DFT results

We ran r2SCAN on the (102) facet of Zr2SnO2 in I4/mmm and found that its E_surf is 1.1 J/m2.